[AMSET without the carriers' screening of phonons (r²SCAN's bands fitted to HSE06's, with spin-orbit coupling)] Hg1 Te4 Zn3 (space group Pmn21): (S²σ)_max along the best-performing axis (n-type, T = 600 K, AMSET) = 5.8 μW/(cm K²), electrical conductivity σ calculated with AMSET for 10¹⁹ cm⁻³ electron doping at 600 K = 292 S/cm, μ_n from AMSET at 600 K and 10¹⁹ electrons/cm³ = 182 cm²/Vs